Computed values

With DFT (r2SCAN), we obtain for Sr2Cu4AsP3 (P-4m2, #115) a free-carrier plasma frequency of 4.58 eV, a root-mean-square Fermi velocity of 6.49 ×10⁵ m/s, an electrical resistivity times electron MFP of 16.3 ×10⁻¹⁶ Ω m², an ωp,min of 2.20 eV, a largest principal value of ωp of 5.39 eV and a resistivity–mean free path product along the best axis of 12.0 ×10⁻¹⁶ Ω m².